## [Al(C₂O₄)(H₂O)₄]⁺(aq), octahedral, singlet, ligand bound by 2 carboxyl O; ligand, in any protonation state: oxalate
B3LYP-D4/C-PCM with 12 explicit outer waters results
mean length of the Al–O bonds to the ligand's carboxyl donors: 1.901 Å
mean Al–O(water) bond distance: 1.906 Å
n_HB donated to outer-shell waters: 8
H-bond count with outer waters (solute as acceptor): 3

## [Al(C₇H₃NO₄)(H₂O)₃]⁺(aq), octahedral, singlet, ligand bound by 2 carboxyl O and 1 ring N; ligand, in any protonation state: dipicolinate
B3LYP-D4/C-PCM with 12 explicit outer waters results
mean length of the Al–O bonds to the ligand's carboxyl donors: 1.930 Å
d_av(Al–N_ring): 1.962 Å
mean Al–O(water) bond distance: 1.896 Å
n_HB donated to outer-shell waters: 6
H-bond count with outer waters (solute as acceptor): 3